Simulation summary

α-Al2O3 (No. 167), V_Al defect, charge +1, spin 1, about C1 symmetry, nucleus: Al with 6 O at 1.84 to 1.96 Å, 1.91 Å from the atom with the most spin
functional: DD-PBE0 on HSE06 geometries
remark: the state is in doubt
²⁷Al CQ: 6.46 MHz
spin density integrated over the atom's Voronoi cell: -0.006 electrons

Cu (No. 225), unsupported 0.54-nm-thick nanosheet with (100) faces, made, 3 atomic layers
functional: RPBE on rescaled r²SCAN geometries
remark: this method missed its lab check on elements' work functions
work function: 4.39 eV

amorphous In-Ga-Zn oxide (In:Ga:Zn = 1:3:6), O atom (neighbours Ga at 1.79 Å (which has 4 O), Zn at 1.97 Å (4 O), Zn at 1.97 Å (5 O); 2.46 Å from the defect) at interstitial H (charge 0; as H on metal; nearest metals Ga at 1.8 Å, Ga at 2.5 Å, Zn at 2.7 Å, Zn at 3.1 Å and Zn at 3.3 Å)
functional: LAK on r²SCAN geometries
remark: a learned potential made the glass; this form is never the stable one in HSE06
s-projected atomic spin population (PAW sphere): 0.002 electrons
atomic p spin population (PAW sphere): 0.063 electrons

cubic BN, B_i defect, charge +2, spin 1/2, about C3v symmetry, nucleus: B with 3 N at 1.48 Å and 3 B at 1.72 Å, part of the defect and with the most spin
functional: PBEsol on HSE06 geometries
remark: this charge is never the stable one
isotropic ¹¹B hyperfine coupling constant: 38.3 MHz
¹¹B anisotropic hyperfine constant b (A∥ = a + 2b): 47.7 MHz
e²qQ/h for ¹¹B: -1.65 MHz
spin density integrated over the atom's Voronoi cell: 0.469 electrons

antipolar orthorhombic ZrO2 (space group Pbca) in which yttrium and titanium substitute for 6.25% and 3.12% of the cations, respectively, and 1.56% of the oxygen sites are left empty to compensate, stress-free, one quasi-random Zr29Y2TiO63 cell
functional: r²SCAN+rVV10
volume per cation site: 33.85 Å³

gaseous Al(CF3), name: (trifluoromethyl)aluminium
functional: r²SCAN-D4//ωB97X-D3(BJ)
first adiabatic ionization energy: 8.40 eV

interstitial N in the Ir(100) subsurface, 1.7 N atoms/nm², most stable site 2.15 to 4.3 Å deep
functional: rev-vdW-DF2
remark: the real surface reconstructs, unlike this one
frozen-host frequency of the lowest-lying of the three vibrational modes of the nitrogen atom: 693 cm⁻¹
frequency ν of the second stiffest of the three localized N modes with the host held fixed: 703 cm⁻¹
frequency ν of the stiffest of the three localized N modes with the host held fixed: 719 cm⁻¹

low-density amorphous structure of InGaZnO4 at 5.24 grams per cubic centimetre, In atom (bonded to 5 O; 2.74 Å from the defect) at interstitial H (charge +1; as a hydroxyl; nearest metals Zn at 2.6 Å, In at 2.6 Å, In at 2.7 Å, Zn at 2.9 Å and Zn at 3.1 Å)
functional: DFT-r2SCAN
remark: not checked against measurements; a learned potential made the glass; without the cell's charged background, about 0.2 eV higher per unit of positive charge; with the core hole its sign may differ
In 1s BE shift (initial state only) vs. mean In BE of the defect-free film: 0.58 eV
In 1s BE shift (initial state only, same atom, defective minus pristine): 0.52 eV

alpha-quartz SiO2 (No. 154), N_O–Cu_i, in its lowest form at each charge
functional: DFT-r2SCAN
remark: the supercell may bias an open shell's anisotropy; not checked against measurements
lowest principal value of the force dipole tensor at defect charge q = +2, Fermi level at the top of the valence band (positive when it dilates the crystal): -1.6 eV
elastic dipole P_mid (intermediate eigenvalue, positive for outward expansion of the crystal), charge +2, EF = VBM: 2.0 eV
P1 in the +2 charge state for EF = Ev (elastic dipole principal values ordered P1 ≥ P2 ≥ P3, positive for dilatation of the crystal): 3.4 eV

a-GaZnO (Ga:Zn = 1:1), Zn atom (neighbours O at 1.97, 1.99, 1.99 and 2.04 Å; nearest metal Ga at 2.77 Å; 5.29 Å from the defect) at an O vacancy (charge +1; the missing O was bonded to 2 Ga and 1 Zn; nearest metals Ga at 1.5 Å, Ga at 2.0 Å, Zn at 2.1 Å, Ga at 3.3 Å and Ga at 3.4 Å)
functional: DFT-r2SCAN
remark: a learned potential made the glass; this form is never the stable one in HSE06
s-projected atomic spin population (PAW sphere): 0.003 electrons
atomic p spin population (PAW sphere): 0.002 electrons
local d spin magnetization in the PAW sphere: 0.001 electrons

aq. reaction producing SiH2(OH)(SiH3) + SiH4 from H2O + SiH2(SiH3)2, undissociated molecules at 1 mol/L in pure water, no explicit solvent
functional: PBE0-D3(BJ)/SMD//B3LYP-D4
remark: checked against only a few measurements
Gibbs free energy of reaction at 25 °C: -51.1 kJ/mol

amorphous oxide with a metal composition of In:Ga:Zn = 4:2:3, Zn atom (bonded to 4 O; to 3 O without the defect; 3.46 Å from the defect) at interstitial H (charge -1; as H on metal; nearest metals In at 1.9 Å, In at 1.9 Å, Zn at 3.5 Å, Zn at 3.5 Å and In at 3.6 Å)
functional: DFT-r2SCAN
remark: such values missed their lab check; a learned potential made the glass; usually not the lowest form at this charge; includes a lasting rearrangement of the glass; the sign means little, as η is near 1
⁶⁷Zn quadrupolar coupling constant C_Q: -32.4 MHz
EFG asymmetry parameter η: 0.92

bare Ta(110) substrate, ordered monolayer of the carboxylic acid C9H18O2 (R-COOH → RCOO* + ½ H2, R = octyl), 5.21 molecules per nm², 2 per cell
functional: BEEF-vdW on rev-vdW-DF2 geometries
remark: not checked against measurements; a carboxylate has bent over, and binds through its carbon too
ΔE_rxn per molecule (vs uncoated surface + gas, negative if favourable): -2.73 eV

O_i near the interfaces of the HfO2/SiO2/Si(001) stack, 3.5 Å into the Si from interface 1, the upper (001) face of Si against SiO2, bonded to 2 Si at charge 0
functional: DFT-r2SCAN
remark: one site in one model; shallow levels aren't counted
stable defect charge state q from VBM to CBM of Si: 0.00 e

gas-phase dissociation Ta(NtBu)(NEt2)⁺ (rearranged) → Ta(NtBu) + NEt2⁺ (rearranged)
functional: ωB97M-V//ωB97X-D3(BJ)
remark: not checked against measurements
reaction energy for dissociation at 0 K: 2.94 eV

B + Rh system (two neutral atoms in free space), lowest electronic state found
functional: scalar-relativistic r²SCAN
E_HOMO at R = 0.9 Å: -4.44 eV
E_HOMO at R = 1 Å: -5.38 eV
E_HOMO at R = 1.1 Å: -5.12 eV
E_HOMO at R = 1.2 Å: -4.96 eV
E_HOMO at R = 1.3 Å: -4.85 eV
E_HOMO at R = 1.4 Å: -4.76 eV

H3PO4(aq) + Ge(OH)3(OGeH3)(aq) → P(O)(OH)2(OGe(OH)3)(aq) + GeH3(OH)(aq), undissociated molecules at 1 mol/L in pure water, no explicit solvent
functional: LC-ωPBE-D3(BJ)/SMD//B3LYP-D4
remark: checked against only a few measurements
Gibbs free energy of reaction at 25 °C: 4.8 kJ/mol

the reaction Al(C2H5)(Cp)* → Al(Cp)* + C2H5* on Al-terminated RuAl(100)
functional: RPBE//rev-vdW-DF2
remark: this method puts whole depositions too far uphill
reaction energy for separately adsorbed reactants and products: -0.16 eV

the reaction TiBr* + H* → Ti* + HBr* on Si-terminated C54-TiSi2(111)
functional: r²SCAN+rVV10//rev-vdW-DF2
remark: this method puts whole depositions too far uphill
reaction energy for separately adsorbed reactants and products: 2.28 eV

otherwise bare GaAs(110) slab with adsorbed InMe3, coverage 0.74 per nm², reacted: split into InC2H6 (on As) and CH3 (on Ga), 1 In-C bond opened
functional: HSE06-D3//r²SCAN+rVV10
remark: the same calculation in r2SCAN+rVV10 missed its lab check; other products may be lower
adsorption energy of the reacted state relative to the gas-phase molecule (negative if exothermic): -2.03 eV

aqueous-phase reaction of F⁻ with the titanium silicate model cluster Si(OH)3–OTi(OH)3 that breaks the Si–O bond, 3 further explicit waters, etchant at 1 mol/L, associative path
functional: PBE0-D3(BJ)/SMD//B3LYP-D4
remark: this method missed its lab check; the metal has fewer neighbors than in many solids, so may react far more easily than its film; the metal may hold too few waters; forms with a further bridge, which can be much lower, were left out
overall free-energy barrier ΔG‡ (25 °C, largest climb from the reactants or any earlier minimum): 54.2 kJ/mol
lg(k/s⁻¹) per bond from Eyring theory at 25 °C and c(etchant) = 1 mol/L: 3.3

an adlayer of CHC on Sc/Si-terminated ScSi(010) (axes c < a < b), 1.16 nm² cell
functional: rev-vdW-DF2
remark: not checked against measurements
average formation energy per adsorbate with respect to CH4 and H2 gases, 6.9 adsorbates/nm²: 3.41 eV

substitutional Al on the Hf site paired with one oxygen vacancy at the head-to-tail 90° (011) domain wall in Pca2₁ Hf0.5Zr0.5O2, a twin that exchanges b and c, by the operation (a,c,b), cations ordered in planes that alternate along a, charge +1, defect at (0, 0, 0) and (0.25, -0.25, -0.25) of the non-polar parent's cell, 3-fold O site, one defect per 75 Å² of wall
functional: HSE06 on r²SCAN+rVV10 geometries
remark: not checked against measurements; the periodic cell distorts the wall's potential step; uncorrected for its images' field, which can attract the wall
magnitude of ΔE between the domains on either side of the wall: 0.000 eV

ZrO2 (Pca2₁) doped with Ce at 12.5% of the cation sublattice, stress-free, one quasi-random Zr28Ce4O64 cell
functional: r²SCAN+rVV10
volume per cation site: 34.87 Å³
average anion off-centering along the polar direction, relative to the fluorite sites: 0.264 Å

gaseous MoCl5(NHtBu), name: (tert-butylamido)pentachloromolybdenum
functional: ωB97M-V//ωB97X-D3(BJ)
remark: not checked against measurements
vertical detachment energy (VDE) of the anion as a loosely bound fragment complex: 4.27 eV

H-terminated Si0.5Ge0.5(100)-(2×1) (one H per dimer atom), band of the Ge-H stretch of GeH bonded to Ge and two Si (one mode per cell) at the reacting site before the step Si-H* + MoO2Cl2 → Si-MoO2Cl* + HCl, 1.2 nm² cell
functional: rev-vdW-DF2
remark: one random arrangement of the alloy
⟨d⟩ of the stretching bonds: 1.555 Å

Al(CH3)2Cl* on Al/Rh-terminated RhAl(110)
functional: optB88-vdW//rev-vdW-DF2
remark: the same calculation in rev-vdW-DF2 missed its lab check
E_ads (negative if bound): -1.57 eV
formation energy ΔEf with respect to solid aluminum and gaseous CH4, HCl and H2: -1.64 eV

WSi2 (I4/mmm), slip by 1/2[1-11] on (110), between atomic planes 2.34 Å apart, under 3% tensile strain along the plane's normal, counting the work against that constant stress
functional: LDA on r²SCAN geometries
remark: not checked against measurements
unstable SFE with both in-plane and out-of-plane relaxation: 1801 mJ/m²

adsorbed AlCl3 on bare Au(111), coverage 0.86 per nm², intact
functional: vdW-DF2
remark: the same calculation in r2SCAN+rVV10 missed its lab check; the real surface's reconstruction is left out; counts from the monomer, though the vapour can be largely dimers
adsorption energy E_ads (negative = exothermic): -0.73 eV

intermediate in the aqueous cleavage of the Si-H bond of Si(OH)-H on an edge of a ten-atom cage cut from silicon and capped with H, as on a (100) face (a cluster model of silicon) by HF2⁻, 3 further explicit waters, etchant at 1 mol/L, associative path; at this point: adduct
functional: B3LYP-D4/C-PCM
distance between the central Si and the leaving H: 1.483 Å
Si-F bond length (entering group): 1.820 Å
∠(new ligand–central atom–leaving group): 87 deg

SiH3I adsorbed on Si-terminated TaSi2(10-12)
functional: r²SCAN+rVV10//rev-vdW-DF2
remark: the same calculation in rev-vdW-DF2 missed its lab check on binding energies
harmonic Gibbs free energy of adsorption at 10 Pa and 200 °C: 0.72 eV
harmonic Gibbs free energy of adsorption at 10 Pa and 300 °C: 0.94 eV
harmonic Gibbs free energy of adsorption at 10 Pa and 400 °C: 1.17 eV

adsorbate-free Ru(0001), surface Ru atom (bonded to 9 Ru, and to C of the adsorbate; 0.1 Å above the adsorbate-free surface's top heavy atom) beside reacted COS (split into CO (on Ru) and S (on Ru)), coverage 0.99 per nm²
functional: r²SCAN+rVV10
remark: other products may be lower
shortest Ru–Ru bond: 2.68 Å
maximum Ru–Ru bond length: 2.74 Å
surface–adsorbate Ru–C bond length: 1.88 Å